crystal & case & functional & remark & CBM depth below vacuum [eV] \\
\hline
ScFeCl6 & sheet & PBE & - & 6.50 \\
ordered Hf$_{0.5}$Zr$_{0.5}$SSe & 2D slab & RPBE & - & 5.14 \\
LaOBiS2 & sheet, -0.8% biaxial strain in its plane & revPBE+D3(BJ) & - & 4.16 \\
GeSe & 2D slab, +2.25% uniaxial strain along a shortest lattice vector & r²SCAN & - & 3.46 \\
AsHg$_{3}$ISe$_{4}$ & 2D slab, +1% biaxial strain in its plane & LDA & doubtful & 3.69 \\
Br$_{2}$Cd & 2D slab & PBE & - & 4.10 \\
MoSeTe & 2D slab & optB88-vdW & doubtful & 3.40 \\
CdO$_{4}$Sn$_{3}$ & 2D slab, on the lattice of PbSn3O4 & r²SCAN & doubtful & 2.71 \\
GeSSe & sheet, on the lattice of SnSSe & PBEsol & doubtful & 6.24 \\
In3Se2S & sheet & LDA & doubtful & 4.77 \\
BiVBr6 & sheet, +3% uniaxial strain along a shortest lattice vector & PBEsol & - & 5.44 \\
ScTeCl & sheet & PW91 & - & 4.95 \\
ordered Sb$_{2}$Se$_{1.5}$Te$_{1.5}$ & 2D slab & PBE & doubtful & 4.41 \\
ordered In$_{0.75}$Ga$_{0.25}$Se$_{0.75}$S$_{0.25}$ & 2D slab & r²SCAN & doubtful & 3.94 \\
ClNZr & 2D slab, +1.5% uniaxial strain in its plane, at right angles to a shortest lattice vector & PBE0@PBE & - & 3.95 \\
MoS$_{4}$Zr & 2D slab, +3.6% biaxial strain in its plane & PBEsol & - & 6.23 \\
ordered SnS$_{0.5}$Se$_{0.5}$ & 2D slab, on the lattice of Ge2SSe & SCAN & - & 3.12 \\
HfZrN2Cl2 & sheet & revTPSS & doubtful & 4.52 \\
ordered Sc$_{2}$Se$_{0.5}$S$_{2.5}$ & 2D slab & PBEsol0 & doubtful & 4.75 \\
MoSTe & sheet & r²SCAN & doubtful & 5.28 \\
SnSSe & sheet, +1.6% biaxial strain in its plane & PBE & doubtful & 5.74 \\
Bi$_{2}$GeTe$_{4}$ & 2D slab & HSE06@PBE & - & 3.94 \\
Sb$_{2}$SeTe$_{2}$ & 2D slab, +3% biaxial strain in its plane & LAK & doubtful & 4.29 \\
GeP & 2D slab, -1% biaxial strain in its plane & PBE0@PBE & - & 3.26 \\
Y2Se2Te & sheet & r²SCAN & doubtful & 4.70 \\
MoSe2 & sheet, +1% uniaxial strain along a shortest lattice vector, other dimensions held & PBE & - & 3.96 \\
ordered InTa$_{0.5}$Nb$_{0.5}$P$_{2}$I$_{2}$ & 2D slab & r²SCAN & doubtful & 5.25 \\
SeSn & 2D slab & LDA & doubtful & 3.57 \\
PtSe$_{2}$ & 2D slab & PBEsol & - & 4.46 \\
Ga3Se2S & sheet, +3% biaxial strain in its plane & HSE06@PBE & - & 4.24 \\
WMoO6 & sheet & PBE & doubtful & 8.24 \\
SeTeW & 2D slab, +1.2% biaxial strain in its plane & PBE & - & 3.64 \\